Calculated properties

With rev-vdW-DF2, we obtain for the band of the O-H stretch of OH bonded to Hf (the highest in wavenumber of 3 such; one mode per cell) at the reacting site before the step Hf-O-H* + InMe3 → Hf-O-InMe2* + CH4 (earlier: HfCl4 binds at O-H and loses Cl as HCl, then H2O replaces the grafted group's Cl with OH, releasing HCl (three times)) on OH-terminated α-cristobalite SiO2(101) with 4.9 single Si-OH groups per nm² (lateral cell size 1.6 nm²) an average length of the stretching bonds of 0.964 angstrom.